First-principles data

the net deposition reaction 5Mo(C₆H₆)₂(g) + 3SiH₃N(CH₃)₂(g) = Mo₅Si₃(s) + 10C₆H₆(g) + 3CH₃NCH₂(g) + 6H₂(g) was studied in r²SCAN+rVV10//rev-vdW-DF2 (remark: this method missed its lab check, putting depositions too far uphill), where its electronic reaction energy equals -6.20 eV, its reaction free energy with each gas at 1 bar (200 °C) equals -14.13 eV, its reaction free energy with each gas at 1 bar (300 °C) equals -15.63 eV and its reaction free energy with each gas at 1 bar (400 °C) equals -17.14 eV.
Within r²SCAN+rVV10//rev-vdW-DF2, the reaction Ru(hfac)2(CO)2(g) + 5 H2(g) + 6 O2(g) → Ru(s) + 6 CO2(g) + 6 CO(g) + 12 HF(g) (hfac: hexafluoroacetylacetonate) (remark: this method missed its lab check, putting depositions too far uphill) is found to have an electronic reaction energy of -22.46 eV, a reaction free energy with each gas at 1 bar (200 °C) of -31.57 eV, a reaction free energy with each gas at 1 bar (300 °C) of -33.48 eV and a reaction free energy with each gas at 1 bar (400 °C) of -35.39 eV.
Within r²SCAN+rVV10//rev-vdW-DF2, the reaction WH2Cp2(g) + 26 O3(g) → W(s) + 10 CO2(g) + 26 O2(g) + 6 H2O(g) (remark: this method missed its lab check, putting depositions too far uphill) is found to have an electronic reaction energy of -101.88 eV, a reaction free energy with each gas at 1 bar (200 °C) of -111.67 eV, a reaction free energy with each gas at 1 bar (300 °C) of -113.85 eV and a reaction free energy with each gas at 1 bar (400 °C) of -115.97 eV.
the reaction 5 Ta(CH3)3Cl2(g) + 25/4 N2H4(g) → Ta5N6(s) + 13/4 N2(g) + 15 CH4(g) + 10 HCl(g) was studied in rev-vdW-DF2 (remark: this method missed its lab check, putting depositions too far uphill), where its electronic reaction energy equals -19.75 eV, its reaction free energy with each gas at 1 bar (200 °C) equals -30.11 eV, its reaction free energy with each gas at 1 bar (300 °C) equals -31.89 eV and its reaction free energy with each gas at 1 bar (400 °C) equals -33.65 eV.
Within RPBE//rev-vdW-DF2, the reaction Sc(Me-amd)3(g) + SiHCl3(g) → ScSi(s) + 4 C2H2(g) + 4 HCN(g) + 13/2 H2(g) + N2(g) + 3 HCl(g) (Me-amd: N,N'-dimethylacetamidinate) (remark: this method missed its lab check, putting depositions too far uphill) is found to have an electronic reaction energy of 20.15 eV, a reaction free energy with each gas at 1 bar (200 °C) of 6.72 eV, a reaction free energy with each gas at 1 bar (300 °C) of 4.41 eV and a reaction free energy with each gas at 1 bar (400 °C) of 2.09 eV.
the reaction 3/2 Pt(s) + O2(g) → 1/2 Pt3O4(s) was studied in r²SCAN+rVV10//rev-vdW-DF2 (remark: not checked against measurements), where its electronic reaction energy equals -2.03 eV, its reaction free energy with each gas at 1 bar (200 °C) equals -1.09 eV, its reaction free energy with each gas at 1 bar (300 °C) equals -0.90 eV and its reaction free energy with each gas at 1 bar (400 °C) equals -0.72 eV.
Within RPBE//rev-vdW-DF2, the reaction Cu(acac)2(g) + 2 Al(CH3)3(g) → Cu(s) + 2 Al(acac)(CH3)2(g) + 2 CH3(g) (acac: acetylacetonate) (remark: this method missed its lab check, putting depositions too far uphill) is found to have an electronic reaction energy of -1.30 eV, a reaction free energy with each gas at 1 bar (200 °C) of -1.88 eV, a reaction free energy with each gas at 1 bar (300 °C) of -1.97 eV and a reaction free energy with each gas at 1 bar (400 °C) of -2.07 eV.
the reaction TiCpCl3(g) + SiCl4(g) + 4 H2(g) → TiSi(s) + CpH(g) + 7 HCl(g) was studied in r²SCAN+rVV10//rev-vdW-DF2 (remark: this method missed its lab check, putting depositions too far uphill), where its electronic reaction energy equals 6.69 eV, its reaction free energy with each gas at 1 bar (200 °C) equals 5.17 eV, its reaction free energy with each gas at 1 bar (300 °C) equals 4.85 eV and its reaction free energy with each gas at 1 bar (400 °C) equals 4.53 eV.
Within rev-vdW-DF2, the reaction Rh(CH2CHCH2)(CO)2(g) + 17/6 O3(g) → Rh(s) + 3 CO2(g) + 2 CO(g) + 5/2 H2O(g) (remark: this method missed its lab check, putting depositions too far uphill) is found to have an electronic reaction energy of -20.56 eV, a reaction free energy with each gas at 1 bar (200 °C) of -22.81 eV, a reaction free energy with each gas at 1 bar (300 °C) of -23.29 eV and a reaction free energy with each gas at 1 bar (400 °C) of -23.76 eV.
the reaction Cu(hfac)2(g) + 7/3 Al(CH3)3(g) → CuAl2(s) + 1/3 Al(hfac)(CH3)2(g) + CF2CCHCCF(g) + 19/3 CH3F(g) + 10/3 CO(g) + 2/3 HF(g) (hfac: hexafluoroacetylacetonate) was studied in optB88-vdW//rev-vdW-DF2 (remark: this method missed its lab check, putting depositions too far uphill), where its electronic reaction energy equals 6.24 eV, its reaction free energy with each gas at 1 bar (200 °C) equals 0.00 eV, its reaction free energy with each gas at 1 bar (300 °C) equals -1.24 eV and its reaction free energy with each gas at 1 bar (400 °C) equals -2.46 eV.
the reaction Ni(EtCp)2(g) + 2/3 Si3H8(g) → NiSi2(s) + EtCpH(g) + cyclo[C(CHCH3)CHCHCHCH](g) + 8/3 H2(g) (EtCpH: 1-ethylcyclopentadiene) was studied in RPBE//rev-vdW-DF2 (remark: this method missed its lab check, putting depositions too far uphill), where its electronic reaction energy equals -1.12 eV, its reaction free energy with each gas at 1 bar (200 °C) equals -2.93 eV, its reaction free energy with each gas at 1 bar (300 °C) equals -3.26 eV and its reaction free energy with each gas at 1 bar (400 °C) equals -3.60 eV.
the reaction Ni(tmeda)Cl2(g) + 3 Al(CH3)3(g) → NiAl(s) + 2 Al(CH3)2Cl(g) + tmeda(g) + 5 CH3(g) (tmeda: tetramethylethylenediamine) was studied in r²SCAN+rVV10//rev-vdW-DF2 (remark: this method missed its lab check, putting depositions too far uphill), where its electronic reaction energy equals 5.71 eV, its reaction free energy with each gas at 1 bar (200 °C) equals 2.39 eV, its reaction free energy with each gas at 1 bar (300 °C) equals 1.81 eV and its reaction free energy with each gas at 1 bar (400 °C) equals 1.23 eV.
Within optB88-vdW//rev-vdW-DF2, the reaction CoCp2(g) + 2 SiH4(g) → CoSi2(s) + 2 CpH(g) + 3 H2(g) (remark: this method missed its lab check, putting depositions too far uphill) is found to have an electronic reaction energy of -1.87 eV, a reaction free energy with each gas at 1 bar (200 °C) of -2.86 eV, a reaction free energy with each gas at 1 bar (300 °C) of -3.08 eV and a reaction free energy with each gas at 1 bar (400 °C) of -3.29 eV.
the reaction 2 Ni(iPr-dad)2(g) + 3/2 [Al(N(CH3)2)3]2(g) → Ni2Al3(s) + 9 CH3NCH2(g) + 8 CH3CCH(g) + 8 HCN(g) + 33/2 H2(g) (iPr-dad: 1,4-diisopropyl-1,4-diazabutadiene) was studied in r²SCAN+rVV10//rev-vdW-DF2 (remark: this method missed its lab check, putting depositions too far uphill), where its electronic reaction energy equals 49.66 eV, its reaction free energy with each gas at 1 bar (200 °C) equals 15.73 eV, its reaction free energy with each gas at 1 bar (300 °C) equals 9.85 eV and its reaction free energy with each gas at 1 bar (400 °C) equals 3.94 eV.
the reaction MoOF4(g) + 3/16 chd(g) → Mo(s) + 1/8 CF4(g) + CF2O(g) + 3/2 HF(g) (chd: 1,3-cyclohexadiene) was studied in r²SCAN+rVV10//rev-vdW-DF2 (remark: this method missed its lab check, putting depositions too far uphill), where its electronic reaction energy equals 3.18 eV, its reaction free energy with each gas at 1 bar (200 °C) equals 2.21 eV, its reaction free energy with each gas at 1 bar (300 °C) equals 2.02 eV and its reaction free energy with each gas at 1 bar (400 °C) equals 1.83 eV.
Within optB88-vdW//rev-vdW-DF2, the reaction Co(tmeda)Cl2(g) + 2 HCOOH(g) → Co(s) + CH3N(CH3)CHCHN(CH3)CH3(g) + 2 CO2(g) + 2 H2(g) + 2 HCl(g) (tmeda: tetramethylethylenediamine) (remark: this method missed its lab check, putting depositions too far uphill) is found to have an electronic reaction energy of 1.85 eV, a reaction free energy with each gas at 1 bar (200 °C) of -1.24 eV, a reaction free energy with each gas at 1 bar (300 °C) of -1.75 eV and a reaction free energy with each gas at 1 bar (400 °C) of -2.26 eV.
the reaction 2 W(s) + NH3(g) → W2N(s) + 3/2 H2(g) was studied in optB88-vdW//rev-vdW-DF2 (remark: not checked against measurements), where its electronic reaction energy equals -0.04 eV, its reaction free energy with each gas at 1 bar (200 °C) equals -0.48 eV, its reaction free energy with each gas at 1 bar (300 °C) equals -0.51 eV and its reaction free energy with each gas at 1 bar (400 °C) equals -0.54 eV.
Within RPBE//rev-vdW-DF2, the reaction MoBr4(g) + NH3(g) → MoN(s) + 2 Br2(g) + 3/2 H2(g) (remark: this method missed its lab check, putting depositions too far uphill) is found to have an electronic reaction energy of 3.30 eV, a reaction free energy with each gas at 1 bar (200 °C) of 2.40 eV, a reaction free energy with each gas at 1 bar (300 °C) of 2.28 eV and a reaction free energy with each gas at 1 bar (400 °C) of 2.16 eV.
Within optB88-vdW//rev-vdW-DF2, the reaction Ni(Me-amd)2(g) + 4 NH3(g) → Ni(s) + 8 HCN(g) + 11 H2(g) (Me-amd: N,N'-dimethylacetamidinate) (remark: this method missed its lab check, putting depositions too far uphill) is found to have an electronic reaction energy of 14.57 eV, a reaction free energy with each gas at 1 bar (200 °C) of 2.78 eV, a reaction free energy with each gas at 1 bar (300 °C) of 0.90 eV and a reaction free energy with each gas at 1 bar (400 °C) of -1.00 eV.
the reaction 1/14 Mo5Si3(s) + Si2Cl6(g) → 5/14 MoSi2(s) + 3/2 SiCl4(g) was studied in optB88-vdW//rev-vdW-DF2 (remark: not checked against measurements), where its electronic reaction energy equals -0.25 eV, its reaction free energy with each gas at 1 bar (200 °C) equals -0.50 eV, its reaction free energy with each gas at 1 bar (300 °C) equals -0.55 eV and its reaction free energy with each gas at 1 bar (400 °C) equals -0.59 eV.
the reaction AlH(CH3)2(g) → 1/4 Al4C3(s) + H2(g) + 5/4 CH4(g) was studied in r²SCAN+rVV10//rev-vdW-DF2 (remark: this method missed its lab check, putting depositions too far uphill), where its electronic reaction energy equals -1.48 eV, its reaction free energy with each gas at 1 bar (200 °C) equals -1.88 eV, its reaction free energy with each gas at 1 bar (300 °C) equals -1.94 eV and its reaction free energy with each gas at 1 bar (400 °C) equals -2.01 eV.
the reaction Co(iPr-dad)2(g) + AlH(CH3)2(g) → CoAl(s) + 14/3 CH3CCH(g) + 4 HCN(g) + 49/6 H2(g) (iPr-dad: 1,4-diisopropyl-1,4-diazabutadiene) was studied in RPBE//rev-vdW-DF2 (remark: this method missed its lab check, putting depositions too far uphill), where its electronic reaction energy equals 13.43 eV, its reaction free energy with each gas at 1 bar (200 °C) equals 0.88 eV, its reaction free energy with each gas at 1 bar (300 °C) equals -1.27 eV and its reaction free energy with each gas at 1 bar (400 °C) equals -3.43 eV.
the reaction MoH2Cp2(g) + 2 SiHCl3(g) + 3 H2(g) → MoSi2(s) + CpH(g) + 3/2 C2H4(g) + C2H2(g) + 6 HCl(g) was studied in RPBE//rev-vdW-DF2 (remark: this method missed its lab check, putting depositions too far uphill), where its electronic reaction energy equals 4.44 eV, its reaction free energy with each gas at 1 bar (200 °C) equals 1.81 eV, its reaction free energy with each gas at 1 bar (300 °C) equals 1.24 eV and its reaction free energy with each gas at 1 bar (400 °C) equals 0.68 eV.
Within r²SCAN+rVV10//rev-vdW-DF2, the reaction 19 W(s) + W((CH3)3CN)2(N(CH3)2)2(g) → 4 W2N(s) + 12 WC(s) + 15 H2(g) (remark: this method missed its lab check, putting depositions too far uphill) is found to have an electronic reaction energy of -1.70 eV, a reaction free energy with each gas at 1 bar (200 °C) of -12.39 eV, a reaction free energy with each gas at 1 bar (300 °C) of -13.88 eV and a reaction free energy with each gas at 1 bar (400 °C) of -15.39 eV.